Simulation summary

When a vacancy of Si in diamond cubic Si (Fd-3m) (charge +1, spin 1/2, about D2d symmetry, nucleus: Si with 4 Si at 2.34 to 2.39 Å, 2.35 Å from the atom with the most spin, mean of 8 alike) is calculated with PBEsol on HSE06 geometries (remark: the ground state is unsure; may not be the lowest state of this charge; not fully relaxed; not the lowest state that a search found), the atomic spin population (Voronoi partitioning) is 0.019 electrons.